Formula, Space group, System, Method, Result
BeCdSn₂Sb₂As₂, "Fmm2, no. 42", -, MACE-MPA-0 (machine-learned potential), energy of formation -0.06 eV per atom
PtCoO2, R-3m, +2.4% biaxial strain in the (0001) plane, PET-MAD-S 1.6 (machine-learned potential), lowest optical phonon at the zone centre (negative if imaginary) 151.6 cm⁻¹
Pd₂PtAl₃, "P4/mmm, no. 123", -, PBEsol, "elastic constant C33 219.3 GPa; elastic constant C44 89.77 GPa; Drude plasma energy (mean over directions) 7.267 eV; Drude plasma energy (in the basal plane) 7.531 eV; Drude plasma energy (along c) 6.707 eV; resistivity times mean free path, ρλ (mean over directions) 9.199 10⁻¹⁶ Ω m²"
HfTi₅N₆, "P6̄m2, no. 187", -, HSE06, density of states within about 0.4 eV of the Fermi level 0.252 states/eV per atom